{"formula": "clean alpha-Al2O3 (0001)", "case": "ordered monolayer of the amine C6H7N (R-NH2 → RNH2*, R = phenyl), 2.56 molecules per nm², 1 per cell", "xc": "optB88-vdW on rev-vdW-DF2 geometries", "remark": "not checked against measurements", "reaction energy per molecule (from the uncoated surface and the gas, negative if favourable) [eV]": -2.02}
{"formula": "RuO4 on monoclinic HfO2(001) after fluorination to 7.6 bridging F per square nanometre", "case": "coverage 0.95 per nm², intact", "xc": "r²SCAN+rVV10", "remark": "not checked against measurements; one of several forms of this termination; the surface is metastable, as it has a lower form", "adsorption energy (negative if bound) [eV]": -0.85}
{"formula": "Ta", "sg": "Im-3m", "case": "free-standing (110) nanofilm (thickness 0.47 nm), 2 atomic layers", "xc": "DFT (r2SCAN)", "remark": "this method missed its lab check on elements' work functions", "work function [eV]": 4.67}
{"formula": "the transition state of the gas-phase ligand exchange NiCp2 + AlCl3 → NiCpCl + AlCpCl2", "case": "triplet path, step 1 of 2", "xc": "ωB97X-D3(BJ)", "Al-C distance (bond that the reaction forms) [Å]": 2.12, "Al-C Mayer bond order (bond that the reaction forms)": 0.68}